Crystal	Space group	observed	Functional	Result
AlTi4N3	P63/mmc	resistivity = 200 μΩ cm (ceramic)	phonons alone in r2SCAN, at 300 K	electron λ_mfp (300 K, r2SCAN, any SOC correction applied) 12.7 nm; intrinsic (phonon-limited) resistivity ρ at 300 K 45.32 μΩ cm
hexagonal aluminium monotelluride	P63/mmc	-	G0W0 with spin-orbit coupling	computed electronic band gap 1.88 eV
Bi10Te3	R-3m	-	r2SCAN+D4	magnetic moment per atom 0.00 μ_B/atom
tetragonal CaZnF4	I41/a	-	HSEsol	computed minimum direct band gap 7.70 eV; theoretical density 4.04 g/cm³; formation energy with respect to competing phases 13 meV per atom